First-principles data

According to WC, tetragonal Ag1 Cd1 Sc2 (P4/mmm, tetragonal) (with the lattice vectors of CdY2Ag) has a lowest optical phonon at the zone centre (negative if imaginary) of 64.21 cm⁻¹. At the PBEsol level, monoclinic Cd1 Hg1 S4 Zn2 (Cm, monoclinic) (uniaxially strained by -1.5% along [010]) shows a lowest optical phonon at the zone centre (negative if imaginary) of 27.76 cm⁻¹. According to PBEsol, hexagonal B2 Ga1 S1 Ti4 (P-6m2, hexagonal) has a lowest optical phonon at the zone centre (negative if imaginary) of 104.4 cm⁻¹, a resistivity from phonons at 300 K (in the basal plane) of 36.09 μΩ cm, a resistivity from phonons at 300 K (along c) of 227.8 μΩ cm, an electron-phonon coupling constant λ of 0.710 and an electrons' mean free path at 300 K of 3.501 nm. At the rVV10 level, monoclinic O2 P4 S2 Se1 Te1 (Cm, monoclinic) shows a lowest optical phonon at the zone centre (negative if imaginary) of -410.3 cm⁻¹.